Computed values

At the GGA-PBEsol level, monoclinic K2NaAu3C6 (C2/m, No. 12) shows a mean electron mass of 0.36 electron masses.

At the GGA-PBEsol level, the (311) surface of NiGe2 (Fm-3m) (8.5 Å film) shows a surface energy of 1.13 J/m².

According to rVV10, trigonal ordered VSe0.25S1.75 (P3m1, No. 156) has a net moment of 0.20 μB per atom.

According to BEEF-vdW, tetragonal SrNiSn2Ge (I4mm, No. 107) has a density of states within about 0.4 eV of the Fermi level of 0.332 states/eV per atom.